Relaxed structures from a DFT study of the reaction CH3OH* → CH3* + OH* on Ir(111) precovered with 2.9 PF3 per nm²

They can include metastable forms and reference structures, such as a clean host or a free molecule. Learned potentials proposed many of the starting structures, and made any amorphous part.

A slab (F9Ir96P3), relaxed in rev-vdW-DF2 with the first 64 atoms held:
108
Lattice="10.9144 0 0 -5.4572 9.4522 0 0 0 27.5" pbc="T T F"
Ir 1.364 0.788 6
Ir 4.093 0.788 6
Ir 6.822 0.788 6
Ir 9.55 0.788 6
Ir 0 3.151 6
Ir 2.729 3.151 6
Ir 5.457 3.151 6
Ir 8.186 3.151 6
Ir -1.364 5.514 6
Ir 1.364 5.514 6
Ir 4.093 5.514 6
Ir 6.822 5.514 6
Ir -2.729 7.877 6
Ir 0 7.877 6
Ir 2.729 7.877 6
Ir 5.457 7.877 6
Ir 0 0 8.228
Ir 2.729 0 8.228
Ir 5.457 0 8.228
Ir 8.186 0 8.228
Ir -1.364 2.363 8.228
Ir 1.364 2.363 8.228
Ir 4.093 2.363 8.228
Ir 6.822 2.363 8.228
Ir -2.729 4.726 8.228
Ir 0 4.726 8.228
Ir 2.729 4.726 8.228
Ir 5.457 4.726 8.228
Ir -4.093 7.089 8.228
Ir -1.364 7.089 8.228
Ir 1.364 7.089 8.228
Ir 4.093 7.089 8.228
Ir 0 1.575 10.456
Ir 2.729 1.575 10.456
Ir 5.457 1.575 10.456
Ir 8.186 1.575 10.456
Ir -1.364 3.938 10.456
Ir 1.364 3.938 10.456
Ir 4.093 3.938 10.456
Ir 6.822 3.938 10.456
Ir -2.729 6.301 10.456
Ir 0 6.301 10.456
Ir 2.729 6.301 10.456
Ir 5.457 6.301 10.456
Ir -4.093 8.665 10.456
Ir -1.364 8.665 10.456
Ir 1.364 8.665 10.456
Ir 4.093 8.665 10.456
Ir 1.364 0.788 12.684
Ir 4.093 0.788 12.684
Ir 6.822 0.788 12.684
Ir 9.55 0.788 12.684
Ir 0 3.151 12.684
Ir 2.729 3.151 12.684
Ir 5.457 3.151 12.684
Ir 8.186 3.151 12.684
Ir -1.364 5.514 12.684
Ir 1.364 5.514 12.684
Ir 4.093 5.514 12.684
Ir 6.822 5.514 12.684
Ir -2.729 7.877 12.684
Ir 0 7.877 12.684
Ir 2.729 7.877 12.684
Ir 5.457 7.877 12.684
Ir 6.825 2.35 14.896
Ir -1.351 2.355 14.888
Ir 1.369 2.368 14.916
Ir 4.09 2.356 14.887
Ir -2.715 4.73 14.896
Ir 0.016 4.723 14.912
Ir 2.722 4.72 14.913
Ir 5.452 4.729 14.899
Ir -4.088 7.095 14.887
Ir -1.357 7.1 14.914
Ir 1.37 7.085 14.887
Ir 4.095 7.098 14.912
Ir -2.72 9.447 14.915
Ir -0.006 9.439 14.914
Ir 2.739 9.441 14.913
Ir 5.455 9.446 14.916
Ir -0.001 1.579 17.068
Ir 2.752 1.569 17.068
Ir 5.473 1.592 17.069
Ir 8.189 1.589 17.073
Ir -1.377 3.929 17.068
Ir 4.131 3.929 17.073
Ir 6.837 3.929 17.075
Ir -2.735 6.281 17.074
Ir 0.021 6.292 17.069
Ir 2.734 6.302 17.071
Ir 5.485 6.271 17.069
Ir -4.081 8.648 17.068
Ir 1.377 8.652 17.069
Ir 1.38 3.93 17.304
Ir -1.35 8.654 17.303
Ir 4.106 8.658 17.303
P 1.385 3.927 19.458
P -1.352 8.654 19.457
P 4.11 8.659 19.458
F 4.841 0.355 20.227
F 10.27 0.385 20.224
F 2.046 2.723 20.223
F 0.019 3.959 20.232
F 2.102 5.097 20.225
F -0.72 7.435 20.224
F 4.779 7.464 20.226
F -2.722 8.712 20.226
F 2.739 8.679 20.228
